formula, symmetry, system, theory, remark, result
bixbyite In2O3, Ia-3, "Ru on In's site, charge +2, spin 3/2, on the In site with 6 O at a mean 2.18 Å, about S6 symmetry, nucleus: Ru with 6 O at 1.96 to 1.97 Å, part of the defect and with the most spin", PBEsol on HSE06 geometries, "transition-metal guests' couplings missed their lab check; the orbital term is left out, and may be large", isotropic ¹⁰¹Ru hyperfine coupling a 39.6 MHz; axial ¹⁰¹Ru hyperfine coupling b (A∥ = a + 2b) -1.32 MHz
β-Si3N4 (0001) facet functionalized with NH2 at 6.0/nm² and NH at 6.0/nm², -, "S atom (bonded to N and Si of the surface; accepting an H bond from N) of reacted atomic S (turned into H2NS (with NH2 from the slab, on Si)), coverage 0.67 × 10¹⁴ cm⁻²", PBEsol ΔSCF on r²SCAN+rVV10 geometries, "its lab check passed, but had no case like this; other products may be lower", "core-level S 2p3/2 binding energy (from the vacuum level of the adsorbate-free surface, calibrated to one measured line) 166.77 eV"
gas-phase reaction Al(CH2CHCH2)(CH3)2 → Al(CH2CHCH2)(CH3) + CH3, -, -, r²SCAN-D4//PBE0-D3(BJ), not checked against measurements, reaction enthalpy at 298 K 299.2 kJ/mol
CCO(a) → CO(a) + C(a) on the iridium (211) surface, -, -, rev-vdW-DF2, -, C-C distance in the transition state (breaking bond) 1.76 Å; magnitude of the transition state's imaginary frequency (rigid slab) 458 cm-1; net Bader charge on the adsorbate in the transition state -0.53 e; zero-point correction to the forward barrier -0.03 eV
amorphous-phase Ga2O3, -, "O atom (bonded to 3 Ga at 1.80 to 1.91 Å), sample 4, generated by quenching, no defect introduced", HSE06 on r²SCAN geometries, such values missed their lab check; a learned potential made the glass, quadrupole coupling C_Q of ¹⁷O 5.35 MHz
clean Ru(0001) surface, -, "RuO4 adsorbed on a full inhibitor layer of HCOOH (bound by HCOOH → CHO2* + ½ H2; 7.6 per nm²), 1.57 nm² surface unit cell", rev-vdW-DF2//r²SCAN+rVV10, not checked against measurements, molecular adsorption energy (negative if bound) -1.09 eV
indium gallium zinc oxide (InGaZnO4), P2/m, "Ga(Zn)–Va(In), Ga and Zn ordered in rows, charge -1, spin 1/2, on the In site with 6 O at a mean 2.19 Å, about Cs symmetry, nucleus: O with 1 Zn at 2.02 Å and 2 In at 2.22 to 2.23 Å, with the most spin", HSE06 hybrid DFT, -, net p spin on the atom (in its PAW sphere) 0.725 electrons
electron-induced heterolytic dissociation Co(CO)(NO)(OH2) → Co(CO)(NO)⁻ + H2O⁺ in the gas phase, -, -, CCSD(T)//ωB97X-D3(BJ), not checked against measurements; some of this molecule's thresholds have a large triples correction, thermochemical threshold energy at 0 K 11.97 eV
interstitial H near the interface of monoclinic HfO2(001) on amorphous SiO2, -, "0.9 Å into the amorphous SiO2 from interface 1, bonded to 1 O at charge +1, bonded to 1 Si at charge -1", TASK, "one site in one model; the H stays a proton, with its electrons on the stack's own atoms; the same calculation in HSE06 missed its lab check", effective correlation energy U (charge 0) -3.56 eV
RhZn13 intermetallic, C2/m, -, r²SCAN+rVV10//rev-vdW-DF2, not checked against measurements, formation energy -0.14 eV/atom
"capacitor stack at 0 V (film: wurtzite GaN (0001), both electrodes: B-terminated ZrB2 (0001))", -, "AlB2-structure ZrB2 strained onto a film of 8 cation planes, atomically abrupt contacts, single-domain state, plane numbering follows the polarization direction", r²SCAN+rVV10, not checked against measurements, density of states at the Fermi level in cation plane 1 0.0098 per eV per cation; density of states at the Fermi level in cation plane 2 0.00067 per eV per cation; density of states at the Fermi level in cation plane 3 5.7e-05 per eV per cation; density of states at the Fermi level in cation plane 4 9.6e-06 per eV per cation; density of states at the Fermi level in cation plane 5 4.4e-05 per eV per cation; density of states at the Fermi level in cation plane 6 0.00029 per eV per cation
"transition state 2 of the Si(OH)F2-OSiH3 + HF2⁻ reaction in aqueous solution (Si–O scission, cluster model of SiO2)", -, "4 further explicit waters, etchant at 1 mol/L, associative path; at this point: Si-F forms and H transfer", B3LYP-D4/C-PCM, -, Si-O distance (bond to the leaving group) 1.684 Å; magnitude of the imaginary frequency 157 cm-1; Si-F distance (forming bond) 2.316 Å; angle between the forming bond and the bond to the leaving group 176 degrees
gaseous HN3, -, name: hydrazoic acid, CCSD(T)//ωB97X-D3(BJ), not checked against measurements; the ion is at best metastable, anion vertical detachment energy 1.06 eV
a-SiO2 with a surface OH coverage of 4.1 per nm², -, "reaction O-H* + Ru(dmbd)(CO)3 → O-Ru(CO)3(dmbd·H)* (Ru(dmbd)(CO)3 = tricarbonyl(2,3-dimethylbutadiene)ruthenium) at a full inhibitor layer of trimethoxy(propyl)silane (bound by Si(nPr)(OMe)3 + H* → SiC5H13O2* + CH4O; 2.8 per nm²), 1.45 nm² surface unit cell", r²SCAN+rVV10, "not checked against measurements; from a constrained structure, not a true saddle; one patch of a glass that a learned potential made; the slab has a lower form", transition-state energy (relative to the separated reactants) 4.66 eV; activation barrier (from the adsorbed state) 5.26 eV
"otherwise clean Ge(001)-2×1, with one Sn atom as the first atom's partner in its dimer", -, "reaction Cl* + H* → HCl(g) (recombinative desorption) at neighbouring atoms of two dimers in one row (Ge-Cl and Ge-H), 2.56 nm² cell", HSE06-D3(BJ)//r²SCAN+rVV10, not checked against measurements, "reaction energy (to the separated products) 1.75 eV; reaction energy (to the adsorbed products, before desorption) 1.35 eV; desorption energy of the gaseous product 0.40 eV"
"bond-breaking step HCOOH* → HCOO* + H* on oxygen-precovered molybdenum (110), 10.7 O nm⁻²", -, 1.12 nm² surface supercell, RPBE//rev-vdW-DF2, "the layer has a lower arrangement that the search missed; counts from the reactant's rearranged layer; the top may be too high, as its layer is in a higher form than the reactant's", "energy of the transition state less that on the clean surface, both relative to the gas 0.97 eV"